[the study of doping limits (r²SCAN, against HSE06's band edges)] (NH₄)₆Tl₃Mg₈RuF₂₇ (P1, no. 1): E_F − E_V at the p-type doping limit = -1.20 eV, n-type Fermi-level pinning position below the conduction band edge = 4.18 eV